Calculated properties

formula	space group	case	method	remark	result
solid phase of Dy(C₅H₅)₂Cl	-	chain structure, space group P212121, 4 formula units per primitive cell	rev-vdW-DF2	this method missed its lab check on differences between like compounds; melting and decomposition are ignored; this method overstates metal-organics' vapor pressures, on average over tenfold; a very soft mode may overstate the entropy and pressure; this functional's sublimation energies depend on the pseudopotentials	decadic logarithm of the saturation pressure p_sat in Pa at 25 °C -7.8; decadic logarithm of the saturation pressure p_sat in Pa at 175 °C 0.7; decadic logarithm of the saturation pressure p_sat in Pa at 225 °C 2.3; decadic logarithm of the saturation pressure p_sat in Pa at 275 °C 3.7; equilibrium sublimation temperature at p = 1 Torr 491 K
hydroxylated bixbyite Y2O3(111), with 3.1 bridging OH per nm²	-	etch step *Y + *OH + HCl(g) + H2O(g) → *Y-Cl + H2O(g) + H2O(g) (HCl turning OH into H2O, with H2O as the proton's relay), 1.94 nm² supercell	rev-vdW-DF2//r²SCAN+rVV10	not checked against measurements; a barrierless path may exist; a lower path may exist; the barrier may be largely the molecule's release from another site	activation barrier relative to the adsorbed state 0.08 eV; relative energy of the transition state, with the separated reactants as zero -0.84 eV; E_a,rev (from the adsorbed products) 1.65 eV; overall energy barrier, desorption included (largest energy rise from any state to any later state) 1.50 eV
SiO₂(101) (α-cristobalite, 4.9 single silanols/nm²)	-	band of the scissor of OH2 bonded to Mg (one mode per cell) at the reacting site before the step Mg-O-H* + HfCl4 → Mg-O-HfCl3* + HCl (earlier: MgCp2 binds at O-H and loses Cp as CpH, then H2O replaces the grafted group's Cp with OH, releasing CpH), 1.6 nm² surface cell	rev-vdW-DF2	not checked against measurements; other bonds also changed, which the equation doesn't show	absolute IR intensity A per cell (E-field perpendicular to the surface) 13 km/mol
Ti(N(CH3)2)3Cp adsorbed on Si-terminated C54-TiSi2(111) precovered with 4.4 I per nm²	-	supercell area of 1.82 nm²	optB88-vdW//rev-vdW-DF2	the same calculation in rev-vdW-DF2 missed its lab check on clean surfaces; it binds differently on the clean surface	E_ads − E_ads(clean surface), positive if weaker 0.56 eV
the gas-phase protolysis Ni(dmap)2 + CH3OH → Ni(CH3O)(dmap) + Hdmap	-	Hdmap: 1-dimethylamino-2-propanol, dmap: 1-dimethylamino-2-propoxide	r²SCAN-D4//ωB97X-D3(BJ) (ωB97X-V for some structures)	the same calculation in ωB97M-V missed its lab check on activation energies; the saddle lies below the separated products	TS enthalpy relative to isolated reactants (triplet surface, T = 298 K) -29.8 kJ/mol
GaInO₄Zn	R3m, no. 160	K at the In position, ordered model, q = -2	HSE06	its small supercell probably lowers the symmetry	minimum principal value of the onsite force-constant tensor Φ_ii of the potassium atom 3.8 eV/Å²; K self-force constant in the principal direction of intermediate stiffness 9.5 eV/Å²; on-site spring constant k_max of potassium in the direction of greatest stiffness 9.5 eV/Å²
Cl elimination from adsorbed SiHCl₃ to adsorbed SiHCl₂ on Si-terminated NbSi₂(10-12) already carrying 9.1 Cl/nm²	-	supercell area of 1.53 nm²	RPBE//rev-vdW-DF2	the surface itself rearranges; the layer rearranges into a lower form than its reference; an adsorbed state may be short-lived; the layer has a lower arrangement that the search missed; counts from the reactant's rearranged layer; the top may be too high, as its layer is in a higher form than the reactant's; the search may have missed a lower arrangement of the layer; may include a further rebuilding of the surface; the reactant is unbound in this method, so this means little	transition-state energy relative to the adsorbed reactant 3.35 eV
amorphous C₉₆H₅₄ (a-C:H, [H] = 36 at.%)	-	reaction C=C + HBr → C(Br)-CH of one molecule with one C=C bond, at one 1.34 Å bond picked as typical, with the attacked C bonded to 1 H and 2 C, and the double bond's other C to 3 C at angles of 113° and 127° to the bond	transition-state theory on r²SCAN+rVV10	not checked against measurements; the glass is a bond-switching model; the highest of 2 saddles; no tunnelling or back reaction	log₁₀ A (pre-exponential factor A in s⁻¹, with zero-point correction, 25 °C) 11.8; log₁₀ A (pre-exponential factor A in s⁻¹, with zero-point correction, 400 °C) 12.1; log₁₀ A (pre-exponential factor A in s⁻¹, with zero-point correction, 900 °C) 12.1
gaseous HCNH	-	name: iminomethyl radical	binary-encounter-Bethe (BEB) theory on G0W0 levels//ωB97X-D3(BJ)	not checked against measurements	electron-impact TICS at 10 eV 0.0823 Å²; electron-impact TICS at 12 eV 0.235 Å²; electron-impact TICS at 15 eV 0.627 Å²; electron-impact TICS at 20 eV 1.52 Å²; electron-impact TICS at 30 eV 2.94 Å²; electron-impact TICS at 50 eV 4.19 Å²
substitutional Ti on a Si site at the C54 TiSi₂(001)/N-terminated wurtzite AlN(000-1) coincidence interface	-	substituting on the most compressed Si site, one antisite atom per 0.79 nm², matched at 4:9 surface cells, rotated by 0.1°, AlN strained by 2.5% and 1.9%, with a the shortest axis and c the longest	r2SCAN	not checked against measurements; an idealized interface, with no sites tried inside the AlN	ΔE_seg from a substitutional site in bulk TiSi₂ (negative = attractive) 0.11 eV
Rh(acac)3* -> Rh(acac)2* + acac* on Rh(111), CO precoverage 5.7 per nm²	-	1.57 nm² cell, acac: acetylacetonate	harmonic transition-state theory on optB88-vdW//rev-vdW-DF2	the same calculation in rev-vdW-DF2 missed its lab check on clean surfaces' barriers; the saddle has no imaginary mode on a rigid slab; DFT didn't follow the whole path; may be too fast, as any rise to the separated fragments isn't counted	log10 of the forward rate coefficient in s⁻¹ at 200 °C -1.3; log10 of the forward rate coefficient in s⁻¹ at 300 °C 1.3; log10 of the forward rate coefficient in s⁻¹ at 400 °C 3.1
wurtzite GaN	-	pair made of As at the N position and F at the N position, M_tot = 1 μ_B at q = +1, M_tot = 0 μ_B at q = 0	DD-r²SCAN + one-dimensional multiphonon theory with HSE06 coupling	one charge is never the lowest (negative U); from an extrapolated curve; such values missed their lab check badly, and real capture can be far faster	hole capture cross section by direct multiphonon emission at 300 K for the defect in charge state 0 4.6e-20 cm²
oxidative attack of aqueous HO₂⁻ on the Si–Ge bond of the Si(GeH₃)(OH)F–GeH₃ cluster model of SiGe	-	3 extra explicit H2O, [etchant] = 1 M, multistep oxidation pathway	ωB97M-V/SMD//B3LYP-D4	this method missed its lab check	E_el(reactant complex) − E_el(separated reactants) -83.1 kJ/mol; electronic energy of TS1 (Si–O bond formation and 2 H transfers) relative to the separated reactants -37.4 kJ/mol; electronic energy change from the separated reactants to the first intermediate (adduct) -95.6 kJ/mol; electronic energy of TS2 (Si-Ge bond cleavage) relative to the separated reactants -76.8 kJ/mol; relative electronic energy of the second intermediate (bond cleaved, new group at the center, separated reactants set to zero) -95.8 kJ/mol; electronic energy of the third transition state relative to the separated reactants (Ge-O forms, O-O breaks and H transfer) -41.6 kJ/mol
threefold-coordinated N with a dangling bond (bonded to three Ga) near Si₃N₄/Al₀.₂₅Ga₀.₇₅N interfaces on polar Al₀.₂₅Ga₀.₇₅N faces	-	0.9 Å into the Al0.25Ga0.75N from interface 2, the N face, (000-1), of Al0.25Ga0.75N against Si3N4, total charge 0, reaction: N-H → bare N + H on a nearby anion	RPBE + transition-state theory with a kT/h prefactor	one path at one site in one model; not checked against measurements	log10 k_f (k_f in s⁻¹, ZPE-corrected) at 125 °C 10.7; log10 k_f (k_f in s⁻¹, ZPE-corrected) at 400 °C 11.9
shorted MFM stack of ZrN(110)/o-Hf₀.₅Zr₀.₅O₂(001) (Pca21)/ZrN(110)	-	cation-ordered monodomain film of 8 cation layers, rocksalt ZrN electrodes strained to the film lattice, sharp interfaces, P relative to cubic fluorite	r²SCAN+rVV10	the same calculation in HSE06 missed its lab check; the electrode is strained by up to 6.4%; an electrode reconstructed	electron Schottky barrier height with polarization pointing away from the interface 1.03 eV; electron barrier height for polarization directed toward the interface 0.78 eV; hole SBH at the interface on the tail side of the polarization vector 3.57 eV; Φ_p (P pointing toward the interface) 3.83 eV
N diffusion along the coincidence interface of Ir(111) with N-terminated wurtzite AlN(000-1)	-	4:3 supercell match, relative rotation 30°, with the strain (1% and 1%) applied to AlN	PBEsol	the same calculation in r2SCAN missed its lab check; an idealized interface	activation energy for diffusion along [-101] (including any defect formation energy) 0.79 eV; activation energy for diffusion along [1-21] (including any defect formation energy) 0.79 eV; activation energy difference relative to bulk diffusion, along the easiest direction -1.31 eV; segregation-corrected activation energy difference, Q_gb + E_seg − Q_bulk (easiest direction) -3.21 eV
bare ruthenium (0001) substrate	-	band of the antisymmetric C-H stretch of CH3 bonded to C (2 modes per cell) at the reacting site before the step Et* → CH2=CH2* + H* (earlier: Et is adsorbed alone), 1.0 nm² surface cell	rev-vdW-DF2	-	d_avg of the bonds involved in the stretching mode 1.102 Å
monoclinic O₂Zr	P2₁/c, no. 14	Ir at the Zr position, M_tot = 2 μ_B at q = +1, M_tot = 1 μ_B at q = 0	HSE06	the spin is unsure; such barriers missed their lab check, and real ones can be far lower	ΔE_b for e⁻ capture (Marcus), initial charge state +1 2.14 eV
dissociation of adsorbed SiH₃Cl into adsorbed SiH₂Cl and adsorbed H on Ni-terminated δ-Ni₂Si(100), axes ordered b < a < c, at a PF₃ precoverage of 2.9 nm⁻²	-	supercell area of 1.05 nm²	optB88-vdW//rev-vdW-DF2	the same calculation in rev-vdW-DF2 missed its lab check on clean surfaces' barriers; the layer rearranges into a higher form than its reference, and a lower one may exist	reverse activation barrier from the separately adsorbed products 0.25 eV
Cu(dmap)2* to Cu(CH₃N(CH₃)CH₂CH(CH₂)O)(dmap)* + H* step on Al-terminated θ-CuAl₂(001) at a CH₃CH(CH₂)CH₃ precoverage of 2.7 per nm²	-	1.83 nm² cell, dmap: 1-dimethylamino-2-propoxide	r²SCAN+rVV10//rev-vdW-DF2	the same calculation in rev-vdW-DF2 missed its lab check on clean surfaces' barriers; the surface itself rearranges; the layer rearranges into a higher form than its reference, and a lower one may exist; the search may have missed a lower arrangement of the layer; any barrier to entering the layer is left out	transition-state energy relative to the gas-phase reactant -2.66 eV
hexagonal La₂O₃	-	Be at the La position	DD-RSH-CAM	r2SCAN misplaces the host's 4f levels; the host's gap may be too wide; this method missed its lab check	triple donor level (3+/2+) above E_v 1.48 eV; triple donor level (3+/2+) below E_c 4.75 eV; double donor level (2+/+) above E_v 1.73 eV; double donor level (2+/+) below E_c 4.50 eV; transition level (+/-) above E_v 2.18 eV; transition level (+/-) below E_c 4.05 eV
AlNi	Pm-3m, no. 221	Cd at the Ni position	RPBE on r²SCAN geometries	not checked against measurements	solution energy of Cd relative to bulk Cd and bulk Ni 2.65 eV
MgZnO2	Pmc21	Ir on Zn's site, an ordered alloy, with the pure elements as reservoirs	rev-vdW-DF2 with HSE06 band edges	not checked against measurements	energy of defect formation with the Fermi level at the gap centre 4.94 eV; defect charge state q (E_F at midgap) 1 e
H-terminated Ge(110) (one H per surface Ge atom)	-	etch step (*Ge)(*GeH)Ge(OH)2 + H2O(g) → (*Ge)Ge(OH)3 + *GeH2 (H2O breaking the Ge-Ge chain bond; once the site has reacted with 1 H2O), cell area 1.36 nm²	r²SCAN+rVV10	-	Ge-O distance at the transition state (a bond that the reaction forms) 1.93 Å; Ge-H distance at the transition state (a bond that the reaction forms) 1.84 Å; scissile O–H bond length in the transition structure 1.16 Å; TS bond distance of the Ge–Ge bond cleaved in the reaction 3.70 Å; lower bound for the imaginary wavenumber at the transition state 344 cm^-1